First-principles data

| crystal | space group | system | theory | surface energy σ [J m⁻²] |
|---|---|---|---|---|
| iron palladium (FePd) | No. 194 | (10-10) slab, 6.9 Å film | MEAM (force field) | 1.83 |
| γ′-TiCo3 | - | (111) slab, 6.1 Å film | PET-OMat-S (machine-learned potential) | 2.26 |